Formula  Symmetry  Case  Theory  Remark  Net spin on the atom (in its Voronoi cell) [electrons]
MgO (magnesia)  -  Al–vacancy defect pair (Al_Mg–V_Mg), charge +1, spin 1, about C2v symmetry, nucleus: Mg with 6 O at 2.05 to 2.14 Å, 2.14 Å from the atom with the most spin, mean of 4 alike  PBEsol on HSE06 geometries  -  -0.003
monoclinic HfO2  P21/c  Mg on Hf's site next to Zr on Hf's site, charge -1, spin 1/2, about C1 symmetry, nucleus: Hf with 7 O at 2.03 to 2.21 Å, 2.16 Å from the atom with the most spin  PBEsol on HSE06 geometries  this charge is never the stable one  -0.011
zircon-type hafnium orthosilicate  -  N–P defect pair (N_O–P_Si), charge +1, spin 1/2, about Cs symmetry, nucleus: P with 3 O at 1.54 Å and 1 N at 1.63 Å, part of the defect, 1.63 Å from the atom with the most spin  DD-PBE0 on HSE06 geometries  -  0.014
A-type lanthana  -  Al–F defect pair (Al_La–F_O), charge 0, spin 1/2, on the O site with 6 La at a mean 2.73 Å, about C1 symmetry, nucleus: La with 7 O at 2.33 to 2.87 Å, 3.7 Å from the atom with the most spin  r2SCAN on HSE06 geometries  the cell is far too small for this state  0.104
alpha-aluminum oxide  -  Zn–Zn defect pair (Zn_Al–Zn_Al), charge -1, spin 1/2, about C1 symmetry, nucleus: O with 3 Al at 1.82 to 1.95 Å and 1 Zn at 2.15 Å, 2.78 Å from the atom with the most spin  r2SCAN on HSE06 geometries  HSE06, which gave the structure, may spread the hole too far  0.076
Si (silicon)  -  Zn–Na defect pair (Zn_Si–Na_i), charge 0, spin 1/2, about Cs symmetry, nucleus: Si with 4 Si at 2.33 to 2.35 Å, 3.86 Å from the atom with the most spin  DD-PBE0 on HSE06 geometries  probably depends on the cell's size  0.025
4H-silicon carbide  -  substitutional Be impurity at the Si site, 4H polytype, charge 0, spin 1, on the hexagonal site of Si, about Cs symmetry, nucleus: Si with 4 C at 1.87 to 1.90 Å, 1.87 Å from the atom with the most spin, mean of 2 alike, the lower in isotropic coupling's size of 2 such  r2SCAN on HSE06 geometries  -  0.006
rutile stannic oxide  -  substitutional Pt impurity at the Sn site, charge +1, spin 1/2, about D2h symmetry, nucleus: Pt with 6 O at 1.94 to 2.00 Å, part of the defect and with the most spin  PBEsol on HSE06 geometries  -  0.366